At the PBE level, a v$_\text{Al}^{0}$ center in alpha-Al$_{2}$O$_{3}$ (supercell size: 40 atoms, chemical potential limit: Al-rich) shows a formation energy of 11.6 eV.
At the r²SCAN level, a Va$_\text{Ta}^{0}$ center in TaNb$_{2}$VC$_{3}$ (R3m, rhombohedral) (28 atoms per supercell, pure elements as reference) shows a formation energy of 5.1 eV.
According to MACE-MPA-0 (machine-learned potential), a v$_\text{C}^{0}$ center (site 1 of 5) in SnSi$_{4}$C$_{5}$ (R3m, rhombohedral) (40 atoms per supercell, pure elements as reference) has a formation energy of 3.1 eV.
At the r²SCAN level, a Ge$_\text{Si}^{0}$ center (4-fold site) in Si$_{2}$CGe (P3m1, trigonal) (36 atoms per supercell, pure elements as reference) shows a formation energy of 0.6 eV.
According to PBEsol, a v$_\text{Pt}^{0}$ center in FePtNi$_{6}$ (Fm$\bar{3}$m, cubic) (32 atoms per supercell, pure elements as reference) has a formation energy of 2.4 eV.
At the PBEsol level, a neutral Au interstitial in RbLaAu4O8 (I-4) (28-atom cell, from the pure elements) shows a formation energy of 4.3 eV.
According to PET-OMat-S (machine-learned potential), a v$_\text{P}^{0}$ center (next to 3 Mn and 6 Ni) in MnNiP (P$\bar{6}$2m, hexagonal) (27 atoms per supercell, pure elements as reference) has a formation energy of 2.0 eV.
According to PBE+D3(BJ), a neutral Cd interstitial in defect chalcopyrite CdIn2Te4 (I-4) (35-atom cell, from the pure elements) (remark: doubtful) has a formation energy of 1.1 eV.